- intermetallic Sr₂Rh₃Zn in R3̄m, No. 166, (0001) facet: DFT (r2SCAN) surface formation energy 1.02 J/m^2
- In₅Bi₂Te (indium bismuth telluride) in I4/mcm, No. 140, (310) facet: r2SCAN+rVV10 surface formation energy 0.43 J/m^2
- intermetallic Nb₂Fe₃Al in P6₃/mmc, No. 194, (112̄2) facet: DFT (r2SCAN) surface formation energy 2.52 J/m^2
- Ba₂InNbO₆ (barium indium niobium oxide) in Fm3̄m, No. 225, (211) facet: DFT (r2SCAN) surface formation energy 1.31 J/m^2
- intermetallic Mn₃Zn₁₁ in Immm, No. 71, (021) facet: DFT (r2SCAN) surface formation energy 1.08 J/m^2
- intermetallic YNiIn₂ in Cmcm, No. 63, (041) facet, NM calculation: DFT (r2SCAN) surface formation energy 1.17 J/m^2
- CaIn in Pm-3m, (211) surface: r2SCAN+rVV10 surface formation energy 0.87 J/m^2
- RbIF4 in I4/mcm, (102) surface: r2SCAN+rVV10 surface formation energy 0.28 J/m^2
- L12 MnNi₃, (100) facet: DFT (r2SCAN) surface formation energy 2.48 J/m^2
- Sr₂GaSbO₆ in R3̄, No. 148, (011̄2) facet: DFT (r2SCAN) surface formation energy 1.34 J/m^2
- intermetallic Ag₂Au₃Zn₃ in Immm, No. 71, (001) facet: DFT (PBEsol) surface formation energy 1.17 J/m^2
- C14 NbMn₂, (101̄0) facet: DFT (r2SCAN) surface formation energy 2.24 J/m^2
- La₂Te (lanthanum telluride) in I4/mmm, No. 139, (110) facet: DFT (PBEsol) surface formation energy 0.84 J/m^2
- AgInSnS₄ (silver indium tin sulfide) in Imma, No. 74, (110) facet: DFT (r2SCAN) surface formation energy 0.42 J/m^2
- Rb4HfS4 in I-42m, (103) surface: r2SCAN+rVV10 (remark: perhaps lowered by a distortion) surface formation energy 0.24 J/m^2
- ordered Zr₀.₇₅Ti₀.₂₅O₂ in P1, No. 1, (1̄11) facet: DFT (r2SCAN) surface formation energy 1.34 J/m^2